Computed values

## Al2BAs3 in Imm2
HSE06 results
cell parameter a: 3.756 Å
b-axis lattice constant: 11.41 Å
c lattice constant: 5.459 Å
mass density: 4.110 g/cm^3
avg. NN distance rNN: 2.215 Å
shortest interatomic distance: 2.083 Å

## Ba3Au2Zn2As4 in P-3m1, neutral As vacancy (V_As) (3-fold site), 33-atom host supercell
r2SCAN results
calculated gap between the highest occupied and lowest unoccupied levels: 0.000 eV

## VRu2Ni in P4/mmm
PBEsol results
volume per atom: 12.4 Å^3/atom

## Pt3Pd in P63/mmc, (0001) face, 4.6-Å-thick slab
LDA results
work function φ: 5.89 eV

## Ti3Cu4In in P4/mmm, neutral In vacancy, 32-atom cell, from the pure elements
PET-OMat-S (machine-learned potential) results
defect formation enthalpy ΔHf: 1.92 eV

## CaSn2Te3 in P-3m1, (11-20) surface, 11.1 Å film
HSE06 results
avg. NN distance rNN: 3.037 Å
height difference between the highest and lowest nuclei in the film: 9.041 Å
shortest interatomic distance: 2.983 Å

## Fr2NaTlF6 in Fm-3m, neutral Fr vacancy (V_Fr), 40-atom host supercell
PBEsol results
remark: doubtful: the cell's symmetry or starting geometry may have kept it from a lower structure
maximum atom-resolved spin moment: 0.040 μ_B

## B2 CoAl in Pm-3m, V substituting for Co, 1 in 16
SOGGA results
mean density of states in a window of roughly ±0.4 eV centred on EF: 0.502 states/eV per atom
spin polarization near EF: 8.79 %
M_tot per cell: 3.416 μ_B
maximum atom-resolved spin moment: 1.789 μ_B

## TiPtSe3Te in Cm
optB88-vdW results
calculated VBM–CBM gap: 0.00 eV

## Sc3Te4 in C2/m
HSE06 results
remark: doubtful: it includes the strain energy of another functional's geometry
formation enthalpy: -1.45 eV per atom

## ordered Hf0.25Zr0.25Ti1.5Ge in Amm2
HSE06 results
volume per atom: 17.0 Å^3/atom

## Ti4C2AsP in P-6m2
PBEsol results
mean density of states in a window of roughly ±0.4 eV centred on EF: 0.520 states/eV per atom

## KNbO3 (potassium metaniobate) in R-3, (11-20) face, 10.9-Å-thick slab
AM05 results
conduction band minimum below the vacuum level: 2.36 eV

## Sc2SiS in R-3m, (11-20) face, 7.4-Å-thick slab
HSE06 results
remark: doubtful: this k-mesh is coarse for a metal
work function φ: 4.01 eV

## BaAg2Al2 in I4/mmm, (100) surface, 6.7 Å film
LDA results
mean density of states in a window of roughly ±0.2 eV centred on EF: 0.421 states/eV per atom

## ordered K0.5Na0.5RuO3 in C2/c, (001) face, 13.7-Å-thick slab
BEEF-vdW results
remark: not the ground state
ionisation energy: 4.91 eV